Simulation summary

boron replacing silicon at site 1 (surrounded by 3 Ti and 3 Si) in atomic plane 1 of sample 11 of an amorphous Ti0.50Si0.50 contact on silicon by HSE06 + SOC => E_seg (bulk → site) -0.61 eV, change in electron Schottky barrier height 0.03 eV
P-doped a-Ti0.50Si0.50/Si contact (wide sample 6, dopant on Si site 24 in the film, next to 7 Ti + 2 Si) by HSE06 + SOC => E_seg (bulk → site) -1.27 eV, change in electron Schottky barrier height -0.002 eV
P in a void of the film (site 1, with 4 Ti, 2 Ge and 1 Si as neighbours) at a contact of amorphous Ti0.62(Si,Ge)0.38 on Si0.5Ge0.5, sample 4 by r2SCAN (VASP, relaxed, k points: 4) => E_seg (bulk → site) -1.19 eV, change in electron Schottky barrier height 0.058 eV, extra volume due to the impurity atom 6.56 Å³
gallium replacing silicon at site 3 (surrounded by 4 Ti and 2 Si) in atomic plane 1 of sample 6 of an amorphous Ti0.50Si0.50 contact on silicon by HSE06 (VASP, unrelaxed) => E_seg (bulk → site) -1.08 eV, change in electron Schottky barrier height 0.150 eV